## monoclinic HfO2, substitutional nitrogen on the oxygen site, charge +2, spin 1/2, on the O site with 3 Hf at a mean 2.08 Å, about C1 symmetry, nucleus: Hf with 6 O at 2.03 to 2.28 Å and 1 N at 2.14 Å, 2.14 Å from the atom with the most spin
DD-PBE0 on HSE06 geometries results
spin density integrated over the atom's Voronoi cell: -0.005 electrons